HfNiCa2O6 in P21/c was studied in r2SCAN, where its formation energy equals -2.74 eV/atom. La2IrSi3 in P6/mmm was studied in r2SCAN+rVV10, where its volume equals 21.5 Å³/atom. Rh5BaP3 in P4/nmm was studied in r2SCAN, where its magnetic moment equals 0.00 μB/atom. ReSrO4 in I41/a was studied in r2SCAN, where its formation energy equals -2.37 eV/atom. Within r2SCAN, Ga3CdY2Ge in Cmmm is found to have a calculated band gap of 0.00 eV. a (10-10)-oriented Sn3Hf5 surface in P63/mcm was studied in r2SCAN, where its work function equals 4.36 eV. CoZn3O4 in Pmn21 was studied in r2SCAN+U, where its formation energy equals -1.59 eV/atom. GaInCu2S4 in I-42m was studied in HSE06, where its calculated band gap equals 1.43 eV. Measurements on ThSe (Fm-3m) find a density of 10.2 g/cm³ (NaCl type, X-ray density, X-ray diffraction). ThSe in Fm-3m was studied in r2SCAN+rVV10, where its density equals 9.95 g/cm³, its cohesive energy equals 6.27 eV/atom and its states at Fermi level equals 0.71 per eV per atom. The (001) surface of Ga8Ge in Fmmm was studied in r2SCAN, where its surface energy equals 0.51 J/m2. Within r2SCAN, Y3N5 in P4/mmm is found to have a volume of 16.4 Å³/atom. Within r2SCAN+rVV10, Sc16Ni4KGe4Te16 in P2/m is found to have a formation energy of -1.25 eV/atom. a (10-10)-oriented 2H-NiBaO3 surface (no spin) was studied in r2SCAN+U, where its ionization potential equals 4.19 eV. Within PBEsol, Nb3TaN5 in Cm is found to have a density of 8.86 g/cm³ and a states at Fermi level of 0.19 per eV per atom. Within RPBE, a (210)-oriented FeMoP surface in Pnma is found to have an adsorption energy of N by RPBE of -0.69 eV. TlHg2Ca4KC16 in P3m1 was studied in r2SCAN+rVV10, where its magnetic moment equals 0.00 μB/atom. The (110) surface of Zr2TiSi in P42/n was studied in r2SCAN, where its surface energy equals 1.80 J/m2. Within r2SCAN, MoNb2BaO6 in Cmcm is found to have a magnetic moment of 0.00 μB/atom. a (131)-oriented HfSm2N3 surface in C2/m was studied in r2SCAN (remark: on (131), N next to Sm, H to N), where its energy of NH3's fragments side by side in r2SCAN equals -1.00 eV. TiGe2F8 in Pc was studied in r2SCAN+rVV10, where its volume equals 13.9 Å³/atom. a (310)-oriented TeSe2 surface in C2 was studied in r2SCAN, where its surface energy equals 0.11 J/m2. Within r2SCAN, Ba2Ge5Si3O18 in P-6 is found to have a density of 4.41 g/cm³, an energy above competing phases of 13 meV/atom and a cohesive energy of 5.60 eV/atom. MgK2P2S6 in P21/c was studied in r2SCAN, where its electronic permittivity by r2SCAN equals 3.92. Within r2SCAN, La2SbS5 in Aea2 is found to have a density of 4.28 g/cm³, an energy above competing phases of 191 meV/atom and a cohesive energy of 4.63 eV/atom.